DFT results

MgZn₃O₄ (010) surface (space group No. 8), 8.2 Å thick film
functional: DFT-PBE
mean nearest-neighbor separation: 1.944 Å
film thickness (nucleus to nucleus): 6.625 Å
minimum interatomic distance: 1.883 Å

WMoSi₄ (110) surface (space group No. 67), 3.9 Å thick film
functional: DFT-PBEsol
mean nearest-neighbor separation: 2.402 Å
film thickness (nucleus to nucleus): 3.847 Å
minimum interatomic distance: 2.345 Å

Al2S3 (space group R-3c), (0001) surface, 5.4 Å film
functional: DFT-PBEsol
mean nearest-neighbor separation: 2.239 Å
film thickness (nucleus to nucleus): 2.933 Å
minimum interatomic distance: 2.194 Å

HgCd₂ZnO₄ (112̄0) surface (space group No. 156), 6.9 Å thick film
functional: DFT-PBEsol
mean nearest-neighbor separation: 2.022 Å
film thickness (nucleus to nucleus): 5.393 Å
minimum interatomic distance: 1.848 Å

RuRhAgAl (110) surface (space group No. 216), 8.7 Å thick film
functional: DFT-PBE
mean nearest-neighbor separation: 2.597 Å
film thickness (nucleus to nucleus): 8.111 Å
minimum interatomic distance: 2.520 Å

AgInSe2 (space group P3m1), (11-20) surface, 8.6 Å film
functional: DFT-PBEsol
mean nearest-neighbor separation: 2.554 Å
film thickness (nucleus to nucleus): 7.532 Å
minimum interatomic distance: 2.479 Å

YAgTe₂ (100) surface (space group No. 113), 10.4 Å thick film
functional: DFT-PBEsol
mean nearest-neighbor separation: 2.792 Å
film thickness (nucleus to nucleus): 10.42 Å
minimum interatomic distance: 2.677 Å

CoCu3 (space group R-3m), (11-20) surface, 3.7 Å film
functional: DFT-PBEsol
mean nearest-neighbor separation: 2.379 Å
film thickness (nucleus to nucleus): 2.436 Å
minimum interatomic distance: 2.121 Å

InGaAlN₃ (010) surface (space group No. 8), 6.5 Å thick film
functional: DFT-PBEsol
mean nearest-neighbor separation: 1.891 Å
film thickness (nucleus to nucleus): 5.019 Å
minimum interatomic distance: 1.795 Å

TiC, (001)-oriented film, thickness ≈ 11 Å, Zr substituted for the outermost Ti
functional: DFT-PBEsol
mean nearest-neighbor separation: 2.140 Å
distance between the outermost atomic planes: 8.884 Å
d_NN between a substituted site and the rest of the film: 2.147 Å

CaAg (100) surface (space group No. 63), 6.1 Å thick film
functional: DFT-PBEsol
mean nearest-neighbor separation: 2.934 Å
film thickness (nucleus to nucleus): 4.017 Å
minimum interatomic distance: 2.778 Å

GaAlP₂ (112̄0) surface (space group No. 160), 5.8 Å thick film
functional: DFT-PBE
mean nearest-neighbor separation: 2.357 Å
film thickness (nucleus to nucleus): 4.305 Å
minimum interatomic distance: 2.338 Å